## isolated Co adatom on H-covered Si(111) (H bound 1:1 to the top-layer Si atoms), reactive adsorption included
rev-vdW-DF2 results
remark: the same calculation in r2SCAN+rVV10 missed its lab check; an atom lies within the surface; it reacts with the surface, and a lower structure may well be missing
adatom binding energy Eb, free-atom reference (positive = bound): 3.57 eV